Computed values

| Formula | Symmetry | System | Method | Remark | N↑ − N↓ summed over all Hf atoms [electrons] | N↑ − N↓ summed over all N atoms [electrons] | N↑ − N↓ summed over all O atoms [electrons] | N↑ − N↓ summed over all Ti atoms [electrons] |
|---|---|---|---|---|---|---|---|---|
| monoclinic HfO2 | P21/c | Ti on Hf's site next to interstitial N, charge 0, spin 1/2, about C1 symmetry | PBEsol on HSE06 geometries | this charge is never the stable one | 0.04 | 0.49 | 0.50 | -0.03 |